compound; space group; case; theory; remark; result
ordered Sn0.1Ge0.7Si0.2; R3m; +2.25% (0001) biaxial strain, out-of-plane dimension fixed; DFT-PBE; doubtful; mean density of states in a window of roughly ±0.2 eV centred on EF 0.041 states/eV per atom
kesterite-type CNTS; -; -2.25% (001) biaxial strain, out-of-plane dimension fixed; DFT-PBE; -; "mean density of states in a window of roughly ±0.2 eV centred on EF 0.697 states/eV per atom; max. atomic spin moment ms 0.000 μ_B"